{"formula": "calcite-type GaBO3", "sg": "R-3c", "case": "-1.5% uniaxial strain along [1-100]", "xc": "DFT (LDA)", "conduction-band effective mass [m0]": 0.63}